Calculated properties

| compound | space group | method | result |
|---|---|---|---|
| Ag4 S4 Se3 Te1 | P1, No. 1 | PBEsol | density 5.62 g/cm³ |
| Al1 Be2 Li1 S4 | I-4, No. 82 | r2SCAN | density 2.24 g/cm³; energy above competing phases 44 meV/atom; cohesive energy 4.38 eV/atom |